Simulation summary

LDA predicts that LiHfPdGa in F-43m has a cell volume per atom of 14.7 Å^3/atom.
HLE17 gives SnGeSi in P-3m1 (+4.5% biaxial strain in the (0001) plane, other dimensions held) an electronic density of states near the Fermi level (within about 0.2 eV) of 0.056 states/eV per atom.
PBEsol predicts that MgScInZn in Pmmm has a frequency of the lowest Γ-point optical mode (negative values denote imaginary frequencies) of 93.25 cm⁻¹.
r²SCAN-L gives L21 NbRu2Al an electronic density of states near the Fermi level (within about 0.2 eV) of 0.058 states/eV per atom.
HISS predicts that RuRh3 in Pmmm has an electronic density of states near the Fermi level (within about 0.2 eV) of 0.788 states/eV per atom and an avg. Fermi velocity vF of 5.931 10⁵ m/s.
rVV10 predicts that Sb2Se2BrCl in Cm has a hole eff. mass (directional harmonic avg.) of 0.638 m_e, a shear modulus (VRH average) of 13.54 GPa, a Hill-averaged Young's modulus of 34.79 GPa, a highest phonon frequency at q = 0 for the cell used in the calculation of 214.8 cm⁻¹, an E_mix (ref. SbSeCl and SbSeBr, both P63mc) of 1.873 meV atom⁻¹ and a Poisson's ratio from the Hill-averaged bulk and shear moduli of 0.285.
PBEsol gives Pd4Al3Ga in Im-3m an electronic density of states near the Fermi level (within about 0.4 eV) of 0.314 states/eV per atom, a highest phonon frequency at q = 0 for the cell used in the calculation of 282.7 cm⁻¹ and an E_mix (ref. PdAl and PdGa, both Pm-3m) of 2.921 meV atom⁻¹.
LDA predicts that MgPb2SnSe4 in C2/m (remark: doubtful: the gap is so narrow that the bands may be inverted) has a me* of 0.20 m_e.
r2SCAN gives ordered Ba0.8Ca0.2Se in R-3m (applied [0001]–[1-100] shear of +3.38%) (remark: without LO-TO splitting) a highest-frequency Γ mode without LO–TO splitting of 217 cm⁻¹.
PBEsol predicts that Y2Al in I4/mcm (lattice parameters set to Y2Ga values) has an electronic density of states near the Fermi level (within about 0.2 eV) of 1.498 states/eV per atom, a Drude ħω_p (rms average over x, y and z) of 2.876 eV, a bare in-plane plasma frequency ωp,ab of 2.522 eV, an unscreened plasma frequency along c of 3.476 eV, a ρ × λ (directional average) of 13.94 10⁻¹⁶ Ω m² and a product of resistivity and electron mean free path in the ab plane of 15.03 10⁻¹⁶ Ω m².
MS-PBEl gives TiN an electronic density of states near the Fermi level (within about 0.2 eV) of 0.407 states/eV per atom, an avg. Fermi velocity vF of 7.333 10⁵ m/s, a Drude ħω_p (rms average over x, y and z) of 7.878 eV and a ρ × λ (directional average) of 6.049 10⁻¹⁶ Ω m². Experimentally, TiN (Fm-3m) has a plasma energy of 7 eV.
HSE06 gives Ba2NiTeO6 in Fm-3m (remark: not the ground state) a largest atomic spin magnetic moment of 1.786 Bohr magnetons.